Calculated properties

rhodium monosilicide (RhSi) [No. 62], interstitial P diffusion, at rest P takes a site of Si and pushes that atom out by PBEsol on rescaled r2SCAN geometries (remark: not checked against measurements; the lowest interstitial has a host atom off its site, which may take a high barrier to reach; in the undisturbed crystal it would dissolve less, bind to vacancies more strongly and perhaps move faster; one hop wasn't confirmed by a DFT saddle, so a barrier may be higher; reaching this path from the most stable site may cost more) → E<sub>m</sub> (3D diffusion, without ZPE) 1.22 eV, 3D diffusion barrier with r2SCAN zero-point correction 1.22 eV